ωB97M-V//r2SCAN+rVV10 gives Hf(NEtMe)4 adsorbed on amorphous SiO2 with 4.1 Si-CH3 per nm² (not dissociated, surface concentration 0.69E14 cm-2) (remark: not checked against measurements; one small patch, and a learned potential made the glass) an adsorption energy, defined as E(adsorbate/surface) − E(surface) − E(free adsorbate) of -1.04 eV.